Simulation summary

crystal & space group & system & functional & remark & result \\
\hline
MnPC & Pmm2, No. 25 & lattice fixed to that of RePC & revTPSS & - & DOS near E$_{F}$ (about ±0.2 eV) 0.330 states/eV per atom; near-E$_{F}$ spin polarization -38.63 %; largest single-site spin moment (m$_{max}$) 3.531 μ_B \\
Ni$_{2}$AlFe & P4/mmm, No. 123 & - & r2SCAN meta-GGA & - & DOS near E$_{F}$ (about ±0.2 eV) 0.624 states/eV per atom; ⟨v$_{F}$⟩ 3.749 10⁵ m/s; near-E$_{F}$ spin polarization -48.97 %; largest single-site spin moment (m$_{max}$) 3.089 μ_B \\
Fe4Co3Ni & Cmmm & - & r2SCAN meta-GGA & - & DOS near E$_{F}$ (about ±0.2 eV) 0.808 states/eV per atom; near-E$_{F}$ spin polarization -68.53 %; largest single-site spin moment (m$_{max}$) 2.996 μ_B \\
ZrNiSi2 & Pmn21 & -1.6% biaxial strain in the (001) plane & r2SCAN meta-GGA & - & DOS near E$_{F}$ (about ±0.2 eV) 0.284 states/eV per atom \\
ZrHfSiGe & Pmm2 & - & DFT (PBEsol) & - & DOS near E$_{F}$ (about ±0.2 eV) 0.406 states/eV per atom \\
PtPd2NiSi4 & Pm & - & DFT (PBE) & - & DOS near E$_{F}$ (about ±0.2 eV) 0.302 states/eV per atom \\
BaCaNb2O6 & Amm2 & on the lattice of BaCaTi2O6 & AM05 & doubtful & DOS near E$_{F}$ (about ±0.2 eV) 0.221 states/eV per atom \\
Ni5Zn2Al3 & P4/mmm & +1% biaxial strain in the (100) plane & DFT-LDA & - & DOS near E$_{F}$ (about ±0.2 eV) 0.479 states/eV per atom \\
W$_{3}$GeSi$_{5}$ & Fmm2, No. 42 & at 8 GPa & DFT (PBE) & - & DOS near E$_{F}$ (about ±0.2 eV) 0.096 states/eV per atom \\
CoNi$_{2}$Sn$_{6}$ & I4/mmm, No. 139 & -2.4% equibiaxial strain in (001) & TPSS & - & DOS near E$_{F}$ (about ±0.2 eV) 0.365 states/eV per atom \\
delta′-niobium(III) nitride & - & - & DFT (PBE) & - & DOS near E$_{F}$ (about ±0.2 eV) 0.207 states/eV per atom \\
CdIn & P$\bar{6}$m2, No. 187 & - & r2SCAN meta-GGA & - & DOS near E$_{F}$ (about ±0.2 eV) 0.405 states/eV per atom; ⟨v$_{F}$⟩ 13.93 10⁵ m/s \\
CuAu-type NaBi & - & at 0.5 GPa & revPBE & - & DOS near E$_{F}$ (about ±0.2 eV) 0.383 states/eV per atom; ⟨v$_{F}$⟩ 10.03 10⁵ m/s \\
Fe3NiN & Pm-3m & - & DFT (PBE) & - & DOS near E$_{F}$ (about ±0.2 eV) 0.988 states/eV per atom; near-E$_{F}$ spin polarization -61.57 %; largest single-site spin moment (m$_{max}$) 2.414 μ_B; free-carrier plasma energy averaged over all directions 3.752 eV; orientation-averaged ρλ product 10.37 10⁻¹⁶ Ω m² \\
BaLaCo$_{2}$O$_{6}$ & P4/mmm, No. 123 & spin-restricted & DFT (PBEsol) & - & DOS near E$_{F}$ (about ±0.2 eV) 1.061 states/eV per atom \\
MnVSb$_{2}$Br$_{2}$ & Pm, No. 6 & - & DFT (PBEsol) & doubtful & DOS near E$_{F}$ (about ±0.2 eV) 0.350 states/eV per atom; near-E$_{F}$ spin polarization 19.54 % \\